DFT results

crystal	symmetry	system	theory	result
Ta2V2Si4Sb3P	#107	-	BEEF-vdW	mean density of states in a window of roughly ±0.4 eV centred on E_F 0.327 states/eV per atom; TaVSi2Sb2–TaVSi2P2 mixing energy (P4mm endmembers as reference) 67.28 meV/atom
Fe3Ge	#221	(001) biaxial strain, ε = +0.8%	r²SCAN	lowest ω_opt(Γ) (< 0 if imaginary) 190.0 1/cm
Ti4NiGaC2	#187	-	HSE	bulk modulus K 170 GPa
CaBiAsO6	#149	-	r²SCAN	volume 13.1 A^3/atom